The etch step (*O)3SiF + HF(g) + H2O(g) → (*O)2SiF2 + *OH + H2O(g) (HF breaking the Si-O back bond, with H2O as the proton's relay) on amorphous SiO2 with 4.1 F per nm² (at the Si that starts bonded to F at 1.56, O at 1.61, O at 1.62 and O at 1.64 Å, whose 1.64 Å bond breaks, 1.45 nm² cell) was studied in rev-vdW-DF2//r2SCAN+rVV10 (remark: r2SCAN+rVV10 missed its lab check on barriers; one patch of a glass that a learned potential made; one site of one small amorphous model; the surface is metastable, as it has a lower form), where its E(TS) − E(adsorbed reactants) equals 0.81 eV, its TS energy relative to isolated reactants equals -0.19 eV and its activation energy of the reverse reaction starting from the adsorbed products equals 1.58 eV.